Simulation summary

Crystal	System	Theory	net spin within the atom's Voronoi cell [electrons]	Ns↑ − Ns↓ in the atom's PAW sphere [electrons]	net p-electron spin within the atom's projector augmented-wave sphere [electrons]
diamond cubic silicon	substitutional sulfur dopant, charge +1, spin 1/2, about C3v symmetry, nucleus: Si with 4 Si at 2.36 Å, 5.87 Å from the atom with the most spin, mean of 9 alike	HSE06	0.006	0.001	0.001